Q: What does HSE06 on r²SCAN geometries give for an O atom (bonded to 1 In and 1 Ga at 1.77 to 1.98 Å) in underdense amorphous InGaZnO₄ of density 4.75 g/cm³ (undefected host, quenched structure no. 4) (remark: such values missed their lab check; a learned potential made the glass)?
A: The quadrupole coupling C_Q of ¹⁷O is -6.44 MHz.

Q: What does LAK on r²SCAN geometries give for an O atom (bonded to 4 In; to 3 In without the defect; 3.02 Å from the defect) at an O vacancy holding one H (charge -1; as H on metal; the missing O was bonded to 3 In and 1 Ga; nearest metals Ga at 1.7 Å, In at 1.8 Å, In at 2.5 Å, Ga at 3.6 Å and Ga at 3.7 Å) in amorphous In-Ga oxide (In:Ga = 1:1) (remark: such values missed their lab check; a learned potential made the glass; metals trap two of the electrons, and in HSE06 such forms are almost never as stable as charge +1)?
A: The quadrupole coupling C_Q of ¹⁷O is -3.14 MHz.